DFT results

We ran MACE-MPA-0 (machine-learned potential) on cubic KF (Fm3̄m, cubic) ((001) biaxial strain, ε = +0.8%) and found that its energy relative to the unstrained cell is 0.542 meV/atom and its mean in-plane stress, positive in tension is 0.535 GPa. When orthorhombic PdNi₆ (Immm, orthorhombic) ((010) biaxial strain, ε = -0.8%) is calculated with PET-OMat-S (machine-learned potential), the energy relative to the unstrained cell is 0.928 meV/atom and the mean in-plane stress, positive in tension is -1.674 GPa. When rutile SnO₂ (+2% equibiaxial strain in (001), other strain components zero) is calculated with MACE-MPA-0 (machine-learned potential), the energy relative to the unstrained cell is 10.47 meV/atom and the mean in-plane stress, positive in tension is 6.337 GPa. When orthorhombic In₂AlAs₂Sb (Imm2, orthorhombic) ((010) biaxial strain, ε = +2.4%) is calculated with PBE, the energy relative to the unstrained cell is 10.31 meV/atom and the mean in-plane stress, positive in tension is 2.223 GPa. We ran MACE-MPA-0+D3(BJ) (machine-learned potential) on Ga8SnGeO16 (P-1) (-2% biaxial strain in the (010) plane) and found that its energy relative to the unstrained cell is 7.653 meV/atom and its mean in-plane stress, positive in tension is -5.380 GPa. When monoclinic TiVO₄ (P2₁/m, monoclinic) ((100) biaxial strain, ε = -3%) is calculated with PBE (remark: doubtful: the cells may differ in a second way, such as a distortion that only some of them made, so their differences needn't come from the stated change), the energy relative to the unstrained cell is 11.99 meV/atom and the mean in-plane stress, positive in tension is -2.921 GPa. We ran PBEsol on rhombohedral In₃GaPAs₃ (R3m, rhombohedral) (uniaxial [112̄0] strain of +3%) and found that its energy relative to the unstrained cell is 4.867 meV/atom and its uniaxial stress, positive in tension is 2.094 GPa. We ran PBEsol on hexagonal CdS (P6₃/mmc, hexagonal) (+2% uniaxial deformation along [112̄0], cell otherwise fixed) and found that its energy relative to the unstrained cell is 2.146 meV/atom and its uniaxial stress, positive in tension is 2.037 GPa. We ran PET-MAD-S 1.6 (machine-learned potential) on cubic KI (Fm3̄m, cubic) (-1.5% uniaxial deformation along [110], cell otherwise fixed) and found that its energy relative to the unstrained cell is 0.669 meV/atom and its uniaxial stress, positive in tension is -0.327 GPa. When tetragonal BaIn₄Si₃ (P4/mmm, tetragonal) (+2.4% uniaxial deformation along [100], cell otherwise fixed) is calculated with PET-MAD-S 1.6 (machine-learned potential), the energy relative to the unstrained cell is 2.282 meV/atom and the uniaxial stress, positive in tension is 1.144 GPa. When tetragonal NaW₇ (P4̄m2, tetragonal) ((110) biaxial strain, ε = +3%) is calculated with PET-OMAD-S (machine-learned potential), the energy relative to the unstrained cell is 27.35 meV/atom and the mean in-plane stress, positive in tension is 8.848 GPa. We ran PBE on rhombohedral ordered Hg₀.₅Zn₀.₅Te (R3m, rhombohedral) (+3.6% equibiaxial strain in (112̄0), other strain components zero) and found that its energy relative to the unstrained cell is 21.30 meV/atom and its mean in-plane stress, positive in tension is 2.694 GPa. We ran r2SCAN on tetragonal ordered Ge₀.₅Si₀.₅O₂ (I4̄, tetragonal) (+2.25% equibiaxial strain in (001), other strain components zero) and found that its energy relative to the unstrained cell is 1.308 meV/atom and its mean in-plane stress, positive in tension is 1.149 GPa. When hexagonal PrRu₃B₂ (P6/mmm, hexagonal) ((0001) biaxial strain, ε = -2%) is calculated with SevenNet-0 (machine-learned potential), the energy relative to the unstrained cell is 11.43 meV/atom and the mean in-plane stress, positive in tension is -6.783 GPa. When TaSiC2 (P3m1) (+0.75% biaxial strain in the (0001) plane) is calculated with MACE-MPA-0 (machine-learned potential), the energy relative to the unstrained cell is 1.436 meV/atom and the mean in-plane stress, positive in tension is 2.463 GPa. When monoclinic FePdAs₂Se₂ (P2₁, monoclinic) (under +4.5% shear between [100] and [010]) is calculated with PET-OMAD-S (machine-learned potential), the energy relative to the unstrained cell is 7.043 meV/atom and the shear stress is 2.927 GPa. We ran PBEsol on a two-dimensional crystal of Ga₄Te₂SeS (uniaxial ε = -2% along the shortest lattice translation) and found that its energy relative to the unstrained cell is 2.991 meV/atom and its uniaxial stress, positive in tension is -1.415 N/m. We ran r2SCAN+rVV10 on monoclinic ordered HgS₀.₅Se₀.₅ (Cm, monoclinic) ((001) biaxial strain, ε = +2.4%) and found that its energy relative to the unstrained cell is 5.155 meV/atom and its mean in-plane stress, positive in tension is 1.275 GPa. We ran PET-OMAD-S (machine-learned potential) on rhombohedral HgZnSn₂O₆ (R3, rhombohedral) ((0001) biaxial strain, ε = +1.2%) and found that its energy relative to the unstrained cell is 3.408 meV/atom and its mean in-plane stress, positive in tension is 3.610 GPa. We ran PBE on θ-Al₂O₃ (uniaxial [010] strain of +1%) and found that its energy relative to the unstrained cell is 0.981 meV/atom and its uniaxial stress, positive in tension is 3.224 GPa. We ran PBE on monoclinic SnSi₃CGe₃ (Cm, monoclinic) ((001) biaxial strain, ε = -1.5%) and found that its energy relative to the unstrained cell is 4.959 meV/atom and its mean in-plane stress, positive in tension is -2.655 GPa. We ran PET-OMAD-S+D3(BJ) (machine-learned potential) on rutile MgF2 (P42/mnm) (-3.6% biaxial strain in the (001) plane) and found that its energy relative to the unstrained cell is 17.82 meV/atom and its mean in-plane stress, positive in tension is -7.639 GPa. When tetragonal SnPbSeTe (P4/mmm, tetragonal) (uniaxial [001] strain of -3%) is calculated with PBEsol, the energy relative to the unstrained cell is 12.71 meV/atom and the uniaxial stress, positive in tension is -4.787 GPa. We ran r2SCAN+D3(BJ) on Na4BrCl3 (Pm-3m) (+4.5% biaxial strain in the (001) plane, other dimensions held) and found that its energy relative to the unstrained cell is 21.74 meV/atom and its mean in-plane stress, positive in tension is 2.683 GPa.